DFT results

- P42/nmc tetragonal ZrO$_{2}$, Ho on 12.5% of cation sites, compensating O vacancies on 3.12% of O sites, relaxed lattice parameters and positions (zero stress), one Zr$_{28}$Ho$_{4}$O$_{62}$ SQS, no configurational averaging: r²SCAN+rVV10 effective coordination number of Ho 7.8, mean bond length of Ho 2.333 Å, effective coordination number of Zr 6.8, mean bond length of Zr 2.156 Å, effective coordination number of O 3.5, mean bond length of O 2.174 Å